Computed values

Rh<sub>4</sub>Zn<sub>5</sub>Ge in C2/m was studied in r2SCAN, where its germanium electric field gradient (V<sub>zz</sub>) equals 9.16 ×10²¹ V/m², its EFG asymmetry parameter η at the Ge site equals 0.50, its abs(C<sub>Q</sub>) for Ge equals 43.4 MHz and its frequency of the uppermost Ge NQR line equals 7.09 MHz.
Within r2SCAN, Sr<sub>2</sub>ZnGa in Fm-3m is found to have an optical absorption per unit volume of a small spherical particle in water between 400 and 700 nm of 28 μm²/μm³ and an optical absorption per unit volume of a small spherical particle in water between 700 and 1350 nm of 7.2 μm²/μm³.
KTl<sub>2</sub>AgF<sub>8</sub> in Pmmm was studied in r2SCAN, where its per-atom electron population of the occupied K(3p) states equals 6.0, its centroid of the occupied K 3p PDOS (E<sub>VBM</sub> = 0) equals -10.89 eV, its per-atom electron population of the occupied Tl(6s) states equals 0.7, its centroid of the occupied Tl 6s PDOS (E<sub>VBM</sub> = 0) equals -6.49 eV, its per-atom electron population of the occupied Tl(6p) states equals 0.5 and its centroid of the occupied Tl 6p PDOS (E<sub>VBM</sub> = 0) equals -4.48 eV.
La6FeGe2 in P-62m was studied in r2SCAN + spin-orbit coupling, where its anisotropy constant K equals 0.19 MJ/m³ and its magnetocrystalline anisotropy (MCA) equals 0.31 meV per magnetic atom.
HfPtSn in F-43m was studied in r2SCAN, where its average QTAIM charge of Hf equals 1.81 e, its average QTAIM charge of Pt equals -2.01 e and its average QTAIM charge of Sn equals 0.19 e.
Ta<sub>3</sub>W<sub>2</sub>Cr in Cmmm was studied in r2SCAN, where its Fermi-level DOS including spin-orbit effects equals 0.74 per eV per atom and its atomization energy per atom with SOC equals 6.89 eV atom⁻¹.
Within HSE06, BiGaO<sub>3</sub> in R3c is found to have a calculated direct band gap of 4.47 eV, a calculated fundamental gap including spin–orbit effects of 3.87 eV and a calculated min. direct gap (incl. SOC) of 4.04 eV.
Pt<sub>3</sub>Ag<sub>4</sub> in C2/m was studied in r2SCAN, where its plasma frequency equals 5.36 eV, its RMS Fermi velocity equals 6.60 ×10⁵ m/s, its bulk resistivity × electron mean free path equals 12.3 ×10⁻¹⁶ Ω m², its smallest principal plasma frequency equals 4.25 eV, its highest plasma frequency ω<sub>p</sub> in any direction equals 6.44 eV and its ρλ product along the best axis equals 8.76 ×10⁻¹⁶ Ω m².
Within r2SCAN, Nd3FeGaS7 in P63 is found to have a shear modulus of 29.0 GPa, a modulus of elasticity of 75.3 GPa, a transverse contraction ratio of 0.30, a mass per unit volume of 4.92 g/cm³, a K of 62.4 GPa and a universal anisotropy index A^U of 0.26.
YPd<sub>4</sub>P<sub>2</sub> in Pnma was studied in r2SCAN, where its formation energy per atom equals -0.92 eV atom⁻¹.
HfFeGa in Amm2 was studied in r2SCAN, where its magnitude of m<sub>s</sub>(Fe) with SOC equals 2.37 μ_B and its total spin magnetization with SOC equals 0.63 μB per formula unit.
SrPdPtBi<sub>2</sub> in P2<sub>1</sub>/m was studied in r2SCAN+rVV10, where its average volume per atom equals 25.2 Å3/atom.